{"formula": "a Ti vacancy in a stack of monoclinic ZrO2(010) between TiN(001) electrodes", "case": "in the electrode's outer plane at interface 1, at a site bonded to 5 N + 1 O, 9.2×10¹³ per cm²", "xc": "LAK", "remark": "one site in one model; includes a wider rearrangement of the stack; another form of the defect shifts it differently; the oxide holds a little charge at the Fermi level; only its sign was checked against measurements", "shift of the metal/oxide barrier for electrons (positive toward higher effective work function) [eV]": 0.03}
{"formula": "N vacancy in a stack of monoclinic HfO2(010) between TiN(001) electrodes with 3.7 more O per nm²", "case": "at interface 1, in the electrode monolayer next to the oxide, with 5 Ti–defect bonds, 9.4×10¹³ cm⁻²", "xc": "DFT (r2SCAN)", "remark": "one site in one model; only its sign was checked against measurements", "shift of the metal/oxide barrier for electrons (positive toward higher effective work function) [eV]": 0.08}
{"formula": "O occupying one N site in a stack of orthorhombic-phase Hf₀.₅Zr₀.₅O₂ between (111)-oriented TiN electrodes", "case": "electrode side of interface 1, 3.5 Å from the interface, 6 Ti neighbours, 6.3×10¹³ /cm²", "xc": "DFT (PBEsol)", "remark": "one site in one model; the oxide holds a little charge at the Fermi level; only its sign was checked against measurements", "shift of the metal/oxide barrier for electrons (positive toward higher effective work function) [eV]": 0.00}